1. Al7Ga8Ag16DyTe32 in I-4: r²SCAN+rVV10 (remark: 4f moments left out) total magnetic moment per atom 0.00 Bohr magnetons per atom
2. skippenite (Bi2TeSe2) in R-3m, Se on Te's site: the study of a defect in HSE06 (with r²SCAN+rVV10's lattice and size correction) donor level below the CBM (HSE06) 1.07 eV, deepest defect energy level above the VBM or below the CBM, whichever is closer (DFT-HSE06) 0.09 eV
3. Cu3IrLa2 in Pmmn, (121) slab: r²SCAN E_surf 0.96 J/m^2
4. AlCdSbSe in R3m, Ge substitutional on Al: a hydrogen-like model (on r²SCAN's band mass) (remark: a hydrogen-like estimate) donor level below the CBM (HSE06) 0.02 eV, deepest defect energy level above the VBM or below the CBM, whichever is closer (DFT-HSE06) 0.02 eV